Within r2SCAN, C14 VBe2 (11-20) [#194] is found to have an E_surf of 3.1 J/m^2. Within r²SCAN+U, La2ZnNiO6 (0001) [#148] (non-spin-polarized) is found to have an E_surf of 1.5 J/m^2. The (101) surface of Nb2Mo [I4/mmm] was studied in r2SCAN, where its E_surf equals 2.8 J/m^2. bcc Cu (3 1 0) was studied in r2SCAN, where its E_surf equals 1.8 J/m^2. When Cu (Fm-3m) is measured, the mean surface energy is 1.72 J/m² (polycrystal). Co6AlGe (0 0 1) [#123] was studied in r2SCAN, where its E_surf equals 2.3 J/m^2. La2Ti2SiO9 (1 1 -2) [#12] was studied in r2SCAN, where its E_surf equals 1.1 J/m^2. The (01-12) surface of Ti3N2 [R-3c] was studied in r2SCAN, where its E_surf equals 2.3 J/m^2. TiMo5 (0 1 0) [#12] was studied in r2SCAN, where its E_surf equals 2.9 J/m^2. Within r2SCAN, ZrCuSiP (1 1 1) [#129] is found to have an E_surf of 1.6 J/m^2. Within r²SCAN+rVV10, chalcopyrite BeSiAs2 (1 0 2) is found to have an E_surf of 1.2 J/m^2. Within r2SCAN, the (131) surface of La2ZnO4 [Cmce] is found to have an E_surf of 1.0 J/m^2. Cd2Sn2Sb3N (1 0 0) [#5] was studied in r2SCAN, where its E_surf equals 0.4 J/m^2. B2AsP (1 1 6) [#122] was studied in r²SCAN+rVV10 (remark: may be polar), where its E_surf equals 2.1 J/m^2. The (10-12) surface of Y4GaN3 [P63/mmc] was studied in r2SCAN, where its E_surf equals 1.5 J/m^2. Within r²SCAN+rVV10, Cu2GeTe3 (0 3 1) [#44] is found to have an E_surf of 0.5 J/m^2. Within r2SCAN, Y2Si (1 0 0) [#139] is found to have an E_surf of 1.1 J/m^2.